Calculated properties

Formula & Symmetry & System & Functional & Remark & Result \\
\hline
chalcopyrite CuGaS$_2$ & I-42d, #122 & Ga vacancy & r2SCAN with HSE06 band edges & further charges may be stable & number of unpaired electrons (q = 0) 1; number of unpaired electrons (q = -2) 1; number of unpaired electrons (q = -3) 0.00 \\
NaLi$_3$SiO$_4$ & I4$_1$/a, #88 & Fe substituting for Li, site 16f at 0.0 0.39 0.32 & r2SCAN with HSE06 band edges & - & luminescence band width at 300 K for capture of an electron by the defect with charge +2 0.79 eV \\
Fe$_3$Co & Cmcm, #63 & (010) slab, terminated by Fe$_3$Co over Fe$_3$Co & DFT-r2SCAN & - & outward displacement of the outermost Co atoms relative to the slab centre -0.10 angstrom \\
YAuIn & P-62m, #189 & (11-21) slab, terminated by 2 Au over 2 Y & DFT-r2SCAN & - & work function 3.60 eV \\